Calculated properties

compound & case & theory & remark & lower-bound estimate of the decadic logarithm of the uptake-rate ratio of oxidised Cu to SiO₂ at 150 °C & upper limit of log10 of the uptake rate on oxidised Cu over that on SiO₂ at 150 °C \\
\hline
model native CuO_x surface (Cu₂O(100), 5.6 bridge-bonded OH per nm²) relative to an amorphous SiO₂ surface (4.1 OH per nm²) & initial uptake of Hf(NO3)4 with no inhibitor, under 10 Pa of precursor & transition-state theory on r²SCAN+rVV10 (no better than guessing on published processes) & this method missed its lab check on sticking probabilities; first steps on ideal surfaces, not a film's selectivity; one patch of a glass that a learned potential made; the limits are for a further step that takes 1 s or no time; the slab has a lower form; this approach missed its lab check on selectivity & 0.0 & 1.8 \\